Formula, Case, Functional, Remark, Result
OH-terminated α-cristobalite SiO₂(101) with 4.9 OH nm⁻² as single silanols, "reaction O-AlMeCl* + NH3 → O-AlMe(NH2)* + HCl (co-reactant's ligand exchange; following O-H* + AlMe2Cl → O-AlMeCl* + CH4; the grafted Al is bonded to one O and one OH of the surface), 1.63 nm² surface cell", HSE06-D3(BJ)//r2SCAN+rVV10, -, "theoretical gap of the thin slab with its surface states (before the step) 6.39 eV; highest occupied level of the slab (before the step, relative to vacuum) -7.99 eV; lowest unoccupied level of the slab (before the step, relative to vacuum) -1.60 eV"
(2×1)-reconstructed Si(001) slab with the remaining surface sites capped by H atoms, "reaction C3H7* → H* + C3H6(g) (β-hydride elimination; the group's β H atom goes to the Si atom that bore the alkyl) at the two atoms of one dimer (Si-C3H7 and Si-H), 2.36 nm² surface cell", HSE06-D3(BJ)//r2SCAN+rVV10, "its k-points omit Γ, so the gap may be too wide", "theoretical gap of the thin slab with its surface states (before the step) 2.40 eV; highest occupied level of the slab (before the step, relative to vacuum) -5.52 eV; lowest unoccupied level of the slab (before the step, relative to vacuum) -3.12 eV; theoretical gap of the thin slab with its surface states (at the transition state) 1.60 eV; theoretical gap of the thin slab with its surface states (after the step, with any gaseous product gone) 2.41 eV; highest occupied level of the slab (after the step, with any gaseous product gone, relative to vacuum) -5.63 eV"